DFT results

compound  space group  system  method  result
tetragonal Zn2OS  I-42d, No. 122  -  SevenNet-0 (machine-learned potential)  enthalpy of formation -1.07 eV atom⁻¹
orthorhombic Tl4CsI5  Immm, No. 71  (010) slab, 10.6 Å thick  GAM  E_vac − E_CBM 2.45 eV